half-Heusler TiCoSb (F4̄3m) (+2.4% axial strain along [110] at fixed cross-section) was studied in r2SCAN, where its mean distance to the nearest neighbour equals 2.533 Å, its shortest distance from Ti to its first shell of neighbours equals 2.527 Å and its longest distance from Ti to its first shell of neighbours equals 2.582 Å.
WMoN2 (P3m1) (+1.5% biaxial strain in the (11-20) plane, other dimensions held) was studied in PBE, where its mean distance to the nearest neighbour equals 2.026 Å, its shortest distance from W to its first shell of neighbours equals 2.012 Å and its longest distance from W to its first shell of neighbours equals 2.098 Å.